Computed values

DFT (r2SCAN) predicts that the yttrium germanide YGe2 in Cmmm has a vibrational free energy (50 K) of 24 meV/atom, a vibrational free energy (100 K) of 19 meV/atom, a vibrational free energy (200 K) of -4 meV/atom, a vibrational free energy (298 K) of -38 meV/atom, a vibrational free energy (600 K) of -188 meV/atom and a vibrational free energy (1000 K) of -446 meV/atom. hybrid DFT (HSE06) gives the lithium gallium tungsten oxide LiGaW2O8 in P2/c an electronic permittivity of 4.17, a refractive index of 2.04, a birefringence of 0.225, a reflectance below the gap of 0.117 and an electronic polarisability of 15.8 Å³ per formula unit.